DFT results

[vdW-DF2] pyridine adsorbed on bare W(110), coverage 0.88 per nm², intact (remark: the same calculation in r2SCAN+rVV10 missed its lab check): E_ad (negative values indicate attraction to the surface) = -1.10 eV
[LAK on r2SCAN geometries] 3C-SiC (F-43m) with Sn on 3.12% of the C sites (1.5×10²¹ cm⁻³), periodic array of neutral dopants, at the undoped r2SCAN lattice, no spin-orbit coupling (remark: not checked against measurements): CBM energy of the doped crystal relative to the pristine CBM, after alignment at the host cores = -0.057 eV, spectral weight retained by the conduction band edge = 95 %, atom-projected weight of Sn at the conduction band edge E_C = 3.8 %
[HSE06 hybrid DFT] wurtzite AlN (space group P6_3mc, hexagonal), N self-interstitial (N_i), charge -2, spin 1/2, about Cs symmetry, nucleus: Al with 4 N at 1.75 to 1.92 Å, 1.75 Å from the atom with the most spin (remark: this charge is never the stable one): quadrupole coupling constant C_Q(²⁷Al) = -10.1 MHz, η_Q = 0.66, net spin within the atom's Voronoi cell = 0.002 electrons, N_s↑ − N_s↓ in the atom's PAW sphere = -0.002 electrons, atomic d spin population ρ_d (PAW sphere) = 0.005 electrons
[scalar-relativistic Hartree-Fock] isolated neutral Xe–Cs atom pair, lowest electronic state found, relative to the separate atoms (remark: not checked against measurements): pair potential V(r) at r = 0.35 Å = 10525.1 eV, pair potential V(r) at r = 0.4 Å = 7330.3 eV, pair potential V(r) at r = 0.45 Å = 5261.0 eV, pair potential V(r) at r = 0.5 Å = 3858.9 eV, pair potential V(r) at r = 0.6 Å = 2144.4 eV, pair potential V(r) at r = 0.7 Å = 1315.2 eV
[r2SCAN+rVV10] layered hexagonal phase of AlN with an erbium cation fraction of 8.33%, constrained to stay flat, stress-free, one quasi-random Al44Er4N48 cell: average Bader charge per Al atom = 2.52 e, average Bader charge per Er atom = 1.89 e, average Bader charge per N atom = -2.47 e
[B2GP-PLYP-D3(BJ)//ωB97X-D3(BJ)] reaction TeO(g) → Te(g) + O(g) (remark: not checked against measurements): D_0 = 3.72 eV
[PBEsol + harmonic transition-state theory on rescaled r2SCAN geometries and vibrations] Ru (space group P6_3/mmc, hexagonal), interstitial Br diffusion, in the slowest direction, along [001] (remark: not checked against measurements; the small cell strains the interstitial, raising its energy; the small cell strains the saddle, raising its energy; most of the impurity would be trapped at vacancies, so a measured diffusivity would be lower): log₁₀[D(100 °C)/(m² s⁻¹)] = -19.1, log₁₀[D(400 °C)/(m² s⁻¹)] = -13.3, log₁₀[D(800 °C)/(m² s⁻¹)] = -10.6, effective activation energy of diffusivity, −k_B d(ln D)/d(1/T), at 400 °C = 0.96 eV, base-10 logarithm of the Arrhenius prefactor for diffusion in m²/s at 400 °C = -6.1
[HSE06-D3(BJ)//r2SCAN+rVV10] a-Si3N4 slab terminated by NH2 (4.3 nm⁻²) and NH (4.3 nm⁻²), tricarbonyl(trimethylenemethane)ruthenium adsorbed on a full inhibitor layer of methanesulfonic acid (bound by MeSO3H + NH2* → CH3SO3* + NH3; 3.4 per nm²), 1.16 nm² cell (remark: not checked against measurements; one patch of a glass that a learned potential made; the slab has a lower form): molecular E_ads, negative for exothermic adsorption = -0.68 eV
[ωB97M-V//PBE0-D3(BJ)] gas-phase reaction Mo(NtBu)2(Me-amd)2 + NH3 → Mo(NtBu)2(NH2)(Me-amd) + HMe-amd, Me-amd: N,N'-dimethylacetamidinato (remark: not checked against measurements): reaction enthalpy change, ΔH_rxn (298 K) = 44.9 kJ mol⁻¹, reaction Gibbs free energy at 298 K and 1 bar = 33 kJ mol⁻¹, reaction Gibbs free energy at 500 K and 1 bar = 22 kJ mol⁻¹, reaction Gibbs free energy at 700 K and 1 bar = 10 kJ mol⁻¹
[LAK on r2SCAN geometries] In-Ga-Zn oxide (amorphous, 10:1:1 metal atomic ratio), Zn atom (bonded to 4 O and 1 H; to 5 O without the defect; 1.87 Å from the defect) at an O vacancy holding one H (charge -1; as H on metal; the missing O was bonded to 3 In and 1 Zn; nearest metals In at 1.7 Å, In at 2.0 Å, In at 2.3 Å, In at 3.5 Å and In at 3.9 Å) (remark: such values missed their lab check; a learned potential made the glass; it may ionize in a larger cell; metals trap two of the electrons, and in HSE06 such forms are almost never as stable as charge +1): zinc-67 quadrupolar coupling C_Q = 12.5 MHz
[r2SCAN+rVV10] Mg_Ga substitutional defect at the 180° DW on (21-30) in wz-GaN, an IDB* with a kink every 2½ cells, whose step moves those kinks, charge -1, one defect per 87 Å² of wall (remark: not checked against measurements): pristine-wall migration barrier for the same area of wall = 1.138 eV
[r2SCAN+rVV10] Cu2O(100) with 5.6 bridging OH per nm² (a model of copper's native oxide), carrying the product of O-H* + MoCl5 → O-MoCl4* + HCl, reaction MoCl4* + H2 → MoHCl3* + HCl, 1.43 nm² cell: H–Cl separation at the saddle point for the bond that forms = 1.49 Å, Mo–H separation at the saddle point for the bond that forms = 1.79 Å, H-H separation in the transition state, bond broken in the reaction = 1.05 Å, d_TS(Mo–Cl) of the bond cleaved in the reaction = 3.30 Å, lower bound on ν_imag of the transition state = 114 cm^-1, ΔZPE‡ relative to the separated reactants = 0.07 eV
[r2SCAN+rVV10//rev-vdW-DF2] IrCl adsorbed on Ir(111) (remark: the same calculation in rev-vdW-DF2 missed its lab check): formation energy referenced to solid Ir and gas-phase HCl and H2 = -0.05 eV
[ωB97X-D3(BJ)] saddle point for gas-phase formation of SiHCl2SiHF2 from SiH2Cl2 and SiF2 by insertion, singlet path: breaking Si–H bond length = 1.69 Å, order of the breaking silicon-hydrogen bond from Mayer analysis = 0.49, forming Si–Si bond length = 2.33 Å, Mayer BO (Si-Si, forming) = 0.87, distance between the Si and H atoms of the bond being made = 1.84 Å, Mayer bond order (MBO) of the Si–H bond being formed = 0.43
[r2SCAN meta-GGA] amorphous In-Ga-Zn oxide (In:Ga:Zn = 3:1:1), O atom (bonded to 4 In at 2.12 to 2.35 Å), defect-free, quenched sample 2 (remark: such values missed their lab check; a learned potential made the glass): nuclear quadrupole coupling constant C_Q of ¹⁷O = 1.30 MHz, asymmetry parameter η of the electric field gradient tensor = 0.24
[RPBE] Cu(111) with Ni in a quarter of its top layer (remark: the added element's arrangement is assumed): workfunction = 4.7 eV
[DD-PBE0 on HSE06 geometries] rutile TiO2, W-for-Ti substitution (W_Ti), charge +1, spin 1/2, about D2h symmetry, nucleus: O with 3 Ti at 1.94 to 1.99 Å, 3.49 Å from the atom with the most spin, mean of 4 alike: Fermi contact hyperfine coupling a_iso of ¹⁷O = -0.64 MHz, axial component of the ¹⁷O hyperfine tensor, (A∥ − A_iso)/2 = -0.18 MHz, electric quadrupole interaction constant eQV_zz/h of O-17 = 1.40 MHz, net spin within the atom's Voronoi cell = 0.000 electrons
[r2SCAN+SOC + Boltzmann transport with a constant mean free path] D024 ZrPt3, r2SCAN structure (remark: the same calculation in r2SCAN missed its lab check; a component's sign depends on the scattering that is assumed; so anisotropic that a polycrystal's value can lie far from the mean): weak-field ordinary Hall coefficient at 295 K with the magnetic field along the a axis = -11.7 ×10⁻¹⁰ m³/C, normal Hall coefficient at 295 K in a weak magnetic field parallel to c (negative for n-type conduction) = 40.3 ×10⁻¹⁰ m³/C, direction-averaged initial slope dρ_H/dB of the ordinary Hall resistivity at 295 K (negative if electron-like) = 5.66 ×10⁻¹⁰ m³/C
[a collision-limit estimate on CCSD(T)//PBE0-D3(BJ) with Lindemann falloff] the gas-phase reaction SiF(CH3)3 → SiF(CH3)2 + CH3 (remark: not checked against measurements): log10 of the upper limit to the rate constant in s⁻¹ at 300 °C in 100 Pa of N2 = -17.1
[HSE06 hybrid DFT] interstitial O in amorphous In-Ga-Zn-O with an In:Ga:Zn atomic ratio of 2:1:1, at a site where it rests at charge 0 as a peroxide ion, with O bonded to Zn at 2.09 Å, Zn at 2.13 Å, In at 2.36 Å, and O bonded to Ga at 1.95 Å, Zn at 2.08 Å, In at 2.36 Å (remark: a learned potential made the glass; not checked against measurements, and a related check on crystals missed; one site in one model; includes a lasting rearrangement of the glass): (-2/0) defect level above the top of the valence band = 1.41 eV
[r2SCAN on r2SCAN+rVV10 geometries] O-covered Mo(110) (0.50 ML, threefold sites, 2×1), O atom (in C6H15O3Si; bonded to C and Si, and to Mo of the surface) of reacted Si(OEt)4 (split into C6H15O3Si (on Mo and O) and C2H5O (on Mo)), coverage 0.89 per nm² (remark: other products may be lower): O Bader charge (ground state) = -1.38 e, Bader charge of O with the core hole (hole charge included) = -0.82 e, Bader electron gain ΔN of the adsorbate in response to core ionization (overestimates the transferred charge) = 0.32
[r2SCAN+rVV10] clean Si0.75Ge0.25(001)-2×1, gain peak (mostly the symmetric Ge-H stretch of GeH3 bonded to Si) in the infrared difference spectrum (after less before, reacting groups only, field normal to the surface, 20 cm-1 line width) of the step GeH4(g) → GeH3* + H* (at the two atoms of one dimer (bare Si and bare Si)), 2.4 nm² cell (remark: the product may have lower forms): harmonic vibrational frequency = 2108 cm^-1
[RPBE] diffusion of the Al self-interstitial along the Σ7 (321)[-111] symmetric tilt grain boundary in CsCl-type NiAl (remark: not checked against measurements; a path might leave an antisite behind; may depend on the cell's width; the defect's lowest form includes an antisite, and might come apart): lowest-direction migration energy relative to bulk = 0.61 eV, migration barrier in the easiest direction minus the bulk's, plus the segregation energy = -3.02 eV
[r2SCAN+rVV10//PBE0-D3(BJ)] gas-phase reaction Rh(EtCp)(chd) → Rh(cyclo[CH2CHCHCHCHCH]) + EtCpH, EtCpH: 1-ethylcyclopentadiene, chd: 1,3-cyclohexadiene (remark: the same calculation in ωB97M-V missed its lab check on main-group barriers; the saddle lies below the separated products): activation enthalpy at 298 K (one step) = 263.3 kJ mol⁻¹